r²SCAN+U run on elpasolite Cs2KCrF6 finished: E_VBM − E_VBM(opposite spin) = 2.27 eV, E_CBM(opposite spin) − E_CBM = 0.84 eV
r²SCAN+rVV10 run on Cs3AcNp2Te6 in C2/m finished: E_VBM − E_VBM(opposite spin) = 0.92 eV, E_CBM(opposite spin) − E_CBM = 0.26 eV
r2SCAN run on BaNiUS3 in Cmcm finished: E_VBM − E_VBM(opposite spin) = 0.46 eV, E_CBM(opposite spin) − E_CBM = 0.23 eV
r²SCAN+U run on LuCrO4 in I4_122 finished: E_VBM − E_VBM(opposite spin) = 2.06 eV, E_CBM(opposite spin) − E_CBM = 0.66 eV
r²SCAN+U+rVV10 run on CsCuMnBr6 in P1 finished: E_VBM − E_VBM(opposite spin) = 0.05 eV, E_CBM(opposite spin) − E_CBM = 2.79 eV
r²SCAN+U run on Fe10O9F11 in Pm finished: E_VBM − E_VBM(opposite spin) = 0.88 eV, E_CBM(opposite spin) − E_CBM = 0.03 eV
r²SCAN+rVV10 run on C18H16CuNa2O16 in P-1 finished: E_VBM − E_VBM(opposite spin) = 0.43 eV, E_CBM(opposite spin) − E_CBM = 1.35 eV
r²SCAN+rVV10 run on NpSn2F8 in C2/m finished: E_VBM − E_VBM(opposite spin) = 0.78 eV, E_CBM(opposite spin) − E_CBM = 0.91 eV
r²SCAN+rVV10 run on LaCeO2I2 in P4mm finished: E_VBM − E_VBM(opposite spin) = 2.33 eV, E_CBM(opposite spin) − E_CBM = 0.57 eV
r²SCAN+U run on LaNp2O6 in P-1 finished: E_VBM − E_VBM(opposite spin) = 1.43 eV, E_CBM(opposite spin) − E_CBM = 0.92 eV
r²SCAN+rVV10 run on Pu(SO4)(TeO3) in P2_1/c finished: E_VBM − E_VBM(opposite spin) = 0.61 eV, E_CBM(opposite spin) − E_CBM = 0.97 eV
r²SCAN+U+rVV10 run on Co3(AsO4)2·8H2O in C2/m finished: E_VBM − E_VBM(opposite spin) = 0.00 eV, E_CBM(opposite spin) − E_CBM = 0.13 eV
r2SCAN run on CsLiRhF6 in P312 finished: E_VBM − E_VBM(opposite spin) = 0.28 eV, E_CBM(opposite spin) − E_CBM = 2.20 eV
r2SCAN run on TaNb3(PO4)6 in R3 finished: E_VBM − E_VBM(opposite spin) = 3.60 eV, E_CBM(opposite spin) − E_CBM = 0.31 eV
r²SCAN+rVV10 run on K2ScNpS4 in P2/m finished: E_VBM − E_VBM(opposite spin) = 2.23 eV, E_CBM(opposite spin) − E_CBM = 0.23 eV
r²SCAN+rVV10 run on Cs7Fe4S8 in Cc finished: E_VBM − E_VBM(opposite spin) = 0.19 eV, E_CBM(opposite spin) − E_CBM = 0.51 eV